compound  space group  case  theory  result
InGaPAs  R3m  (11-20) surface, 10.3 Å film  DFT-PBE  calculated smallest direct gap 0.936 eV
InN(101̄0) surface  -  12.3 Å film  DFT-PBEsol  IP 5.20 eV